Calculations on ClFLi₂(110) surface in No. 123 (11.8 Å film) with GGA-PBEsol yield an E_surf of -0.1 J m-2.

Calculations on chalcopyrite CuInSe₂(110) surface (6.1 Å film) with SevenNet-0 (machine-learned potential) yield an E_surf of 0.3 J m-2.

With GGA-PBE, we obtain for HfO₄Si(110) surface in No. 216 (8.7 Å film) an E_surf of 1.5 J m-2.

Calculations on tetragonal MoSi₂(001) surface (15.7 Å film) with LDA (VWN) (remark: doubtful: it includes the strain energy of another functional's geometry) yield an E_surf of 2.6 J m-2.

With PET-OMat-S (machine-learned potential), we obtain for Al₂NiPt(100) surface in No. 31 (8.3 Å film) an E_surf of 1.6 J m-2.

Calculations on Cu₂N₂Sr(110) surface in No. 10 (5.0 Å film) with GGA-PBE yield an E_surf of 0.1 J m-2.

With GGA-PBEsol, we obtain for B2 MnNi(110) surface in No. 221 (12.2 Å film) an E_surf of 2.0 J m-2.

Calculations on w-InN(112̄0) surface (7.1 Å film) with SevenNet-0 (machine-learned potential) yield an E_surf of 1.2 J m-2.